Calculations on a (100) film of Ba3Al2GeSi (about 11 Å thick (on the ordered crystal's own axes), with Zn for the outermost Al) with r²SCAN yield a computed band gap of 0.0 eV.

Calculations on rhodium-site silver (site 2 of 2) in HfRh6Sb (space group #123) (1/24 substitution) with r²SCAN yield a substitution energy of 1.1 eV.